r2SCAN+U+rVV10 predicts that cubic Cs2TlCrCl6 [Fm-3m] has a crystallographic density D_x of 4.04 g/cm^3 and a formation energy with respect to competing phases of 6 meV atom⁻¹.
r²SCAN gives orthorhombic W2Mn3B5 [Amm2] a formation energy with respect to competing phases of 11 meV atom⁻¹ and a DOS at the Fermi level of 0.28 per eV per atom.
r²SCAN gives rhombohedral K4Au3I [R-3m] a crystallographic density D_x of 5.51 g/cm^3 and a cohesive energy of 2.49 eV per atom.
r²SCAN gives rhombohedral Ca2GaTaO6 [R-3] a computed minimum direct band gap of 5.06 eV.
r²SCAN predicts that LaAu3Sb2 [P4/nmm] has a modulus of rigidity of 26 GPa and a Young's modulus of 70 GPa.
r2SCAN+U predicts that monoclinic CoMnVO5 [C2/c] has a computed VBM–CBM gap of 0.77 eV.
G0W0 with the Bethe-Salpeter equation (from r2SCAN) predicts that tetragonal (NH4)2(Br2)Br2 [I4/mmm] has a computed optical band gap (G0W0-BSE) of 2.71 eV, a lowest direct exciton energy (G0W0+BSE) of 2.71 eV and a computed exciton binding energy included in the optical gap of 0.89 eV.
the RPA on formation and cohesion (on PBEsol's orbitals) predicts that La2RhSi3 [Fmmm] has an E_f (RPA) of -0.89 eV per atom.